Simulation summary

amorphous HfO2 on amorphous InGa3Zn2O8, In atom (bonded to 5 O at 2.07 to 2.33 Å; 2.9 Å from the defect's centre; 2.2 Å into the amorphous InGa3Zn2O8 from the interface) at a Ga vacancy with added 2 H (charge -1; 2.9 Å into the amorphous InGa3Zn2O8 from the interface) in a stack / HSE06 ΔSCF (remark: atoms' shifts narrowly missed their lab check; one small model of the interface; includes a wider rearrangement of the stack) / core-level In 3d binding-energy shift (relative to the same atom without the defect): -0.07 eV
amorphous indium gallium zinc oxide with an atomic ratio of In:Ga:Zn = 5:1:3, In atom (neighbours O at 2.01, 2.09, 2.13, 2.14 and 2.32 Å; nearest metal In at 3.13 Å; 2.61 Å from the defect) at interstitial H (charge +1; as a hydroxyl; nearest metals Zn at 2.6 Å, In at 2.6 Å, In at 2.7 Å, In at 2.7 Å and In at 2.8 Å) / HSE06 ΔSCF on r2SCAN geometries (remark: not checked against measurements; a learned potential made the glass; without the cell's charged background, about 0.2 eV higher per unit of positive charge) / core-level In 3d binding-energy shift (relative to its element's mean in the defect-free film): 0.24 eV
amorphous HfO2 film on amorphous InGaZnO4, In atom (bonded to 4 O at 2.03 to 2.12 Å; 4.8 Å from the defect's centre; 5.6 Å into the amorphous InGaZnO4 from the other interface) at an O vacancy with added 2 H (charge +4; 5.5 Å into the amorphous InGaZnO4 from the interface) in a stack / r2SCAN ΔSCF on HSE06 geometries (remark: atoms' shifts narrowly missed their lab check; one small model of the interface; includes a wider rearrangement of the stack; atoms move off their sites; the passivant doesn't stay bonded at the defect) / core-level In 3d binding-energy shift (relative to the mean line inside the amorphous InGaZnO4 without the defect): 0.98 eV
amorphous indium gallium zinc oxide with an atomic ratio of In:Ga:Zn = 5:1:6, In atom (neighbours O at 2.15, 2.18, 2.20, 2.23 and 2.27 Å; H at 1.96 Å; nearest metal Zn at 3.01 Å; 1.96 Å from the defect) at an O vacancy holding one H (charge +1; as H on metal; the missing O was bonded to 3 In; nearest metals In at 2.1 Å, In at 2.3 Å, In at 2.5 Å, Zn at 3.4 Å and In at 3.5 Å) / r2SCAN ΔSCF (remark: not checked against measurements; a learned potential made the glass; without the cell's charged background, about 0.2 eV higher per unit of positive charge) / core-level In 3d binding-energy shift (relative to its element's mean in the defect-free film): 0.24 eV